compound, symmetry, case, functional, remark, conduction-band effective mass [m₀]
CdHgZn2S4, R3m, -, PBEsol, -, 0.10
Cs2KLa3Te6, C2/m, -, r2SCAN, doubtful, 0.59
Sr2As2O2S3, C2/m, -, TASK, doubtful, 0.45
PoTeCl2, C2/m, -, HSE06+D3(BJ), -, 0.21
N4S5, P21, -, vdW-DF-C09, -, 1.44
LuAlBr2Cl4, P1, -, LDA, -, 0.76
Sr2LaBiO6, R-3, -, PBEsol, -, 0.69
Hf2N2Se, Immm, -, MVS, doubtful, 0.45
CsRb2WO3F3, R3, -, LDA, -, 2.92
Ca2Mg2PAsI2, P2/m, -, PBEsol, -, 0.28
SnGe5S2Te4, Cm, -, LDA, doubtful, 0.24
BaPbS2, Pm, -, r2SCAN, -, 0.33
Zn2Si2P2SbAs, C2, -, r2SCAN-L, -, 0.24
Cs2Li2Cd2Te3Se, C2, -, r2SCAN, -, 0.21
SrCaO2, P4/nmm, 2 + 2 superlattice, PBEsol+D3(BJ), doubtful, 0.54
Ga3AlBP5, Imm2, -, r2SCAN, -, 0.39
K4IBrCl2F4, Amm2, -, LDA, -, 0.99
Lu2Sc3In2N7, R3m, -, r2SCAN, -, 0.47
Rb2NbSeI2Br3, Fmm2, -, r2SCAN+D3(BJ)-ATM, doubtful, 1.30
SP2O6F2, P-3, -, r2SCAN+D3(BJ), doubtful, 3.55
Zr4Pt4PbGeSn2, Cm, -, r2SCAN, doubtful, 0.89
AuAlS2, P3m1, -, r2SCAN, doubtful, 0.20
Pb2HgSn2S5, R-3m, -, HISS, -, 0.20
SnHg3S4, P-43m, -, r2SCAN, -, 0.30